According to r²SCAN, Ba2 Pd1 Rh3 Sb4 (space group C222) has a lattice constant a of 6.680 Å, a lattice constant b of 6.715 Å and a lattice constant c of 10.48 Å.
At the r2SCAN+D3(BJ) level, Br6 Ir1 Li2 (space group P-31m) shows a lattice constant a of 6.503 Å, a lattice constant c of 6.050 Å, a density of 5.137 g/cm³, a mean distance to the nearest neighbour of 2.523 Å and a mean distance from Br to its 3 nearest neighbours of 2.602 Å.
According to r²SCAN, Pd substituting for Rh in Mg2RhSn (space group P63/mmc) (1 in 8) has a lattice constant a of 4.536 Å, a lattice constant c of 8.645 Å, a mean distance from the doped site to its 11 nearest neighbours of 2.898 Å and a change in volume per atom of 0.293 %.
At the HSE06+D3 level, IrPS3Se (space group C2/m) shows a lattice constant a of 11.33 Å, a lattice constant b of 7.406 Å, a lattice constant c of 6.044 Å, a density of 5.229 g/cm³, a mean distance to the nearest neighbour of 2.131 Å and a β of the conventional cell of 93.74 °.